compound	system	theory	remark	shift of the vacuum level from the unmodified surface (against the potential deep in the slab) [eV]
H-adsorbed wurtzite ZnO(10-10) (4.5 atoms/nm², initially bare)	surface area of 1.34 nm² per cell	rev-vdW-DF2//r2SCAN+rVV10	-	0.24
initially clean rutile GeO<sub>2</sub>(110) with 5.6 adsorbed HCl molecules per nm²	surface area of 1.07 nm² per cell	HSE06//r2SCAN+rVV10	sensitive to the slab's thickness	0.04
initially bare diamond(100), with symmetric dimers (2×1), after adsorbing 11.9 Cl per nm²	1.01 nm² cell	HSE06//r2SCAN+rVV10	r2SCAN+rVV10 missed its lab check on level shifts; r2SCAN+rVV10's magnetism here may be an artefact	0.02
a-Si<sub>3</sub>N<sub>4</sub> with mixed NH<sub>2</sub>/NH termination (restructured, HCl uptake of 0.9 molecules nm⁻²)	surface area of 1.16 nm² per cell	RPBE//r2SCAN+rVV10	a rebuilt layer, which a real surface needn't reach; one patch of a glass that a learned potential made; the starting surface has a lower form	-0.08
Ge(100)-(2×1), with one Cl on each dimer atom, after replacing 3.1 Cl per nm² by F	1.28 nm² cell	HSE06//r2SCAN+rVV10	r2SCAN+rVV10 missed its lab check on level shifts	0.34
H-passivated 4H-SiC(000-1), one H per surface C, after H→Cl exchange of 6.1 atoms per nm²	surface area of 0.98 nm² per cell	rev-vdW-DF2//r2SCAN+rVV10	on the hexagonally stacked one of this polytype's two terraces; r2SCAN+rVV10 missed its lab check on level shifts	1.84
initially bare α-Al2O3(1-102), after replacing 12.3 O per nm² by S	surface area of 1.22 nm² per cell	r2SCAN+rVV10	a rebuilt layer, which a real surface needn't reach	2.00
NH<sub>2</sub>-functionalized reconstructed α-cristobalite SiO<sub>2</sub>(101) after adsorbing 1.2 HCl per square nanometre	surface area of 1.63 nm² per cell	r2SCAN+rVV10	the surface is metastable, as it has a lower form	1.09
HBr-covered GaN(10-10) (4.1 HBr/nm², initially bare)	surface area of 0.99 nm² per cell	rev-vdW-DF2//r2SCAN+rVV10	-	1.02
initially clean α-MoO<sub>3</sub>(010) surface after adsorption of 10.8 HCl molecules per nm²	surface area of 1.29 nm² per cell	HSE06//r2SCAN+rVV10	a rebuilt layer, which a real surface needn't reach; the slab may be too thin	-0.58
initially clean amorphous InGaZnO<sub>4</sub> after adsorption of 6.0 HBr/nm²	surface area of 1.16 nm² per cell	r2SCAN+rVV10	a rebuilt layer, which a real surface needn't reach; one patch of a glass that a learned potential made	0.22
initially bare Si0.5Ge0.5(100), with buckled dimers (p(2×2)), after adsorbing 6.5 H per nm²	1.23 nm² cell	RPBE//r2SCAN+rVV10	one random arrangement of the alloy; r2SCAN+rVV10 missed its lab check on level shifts	-0.19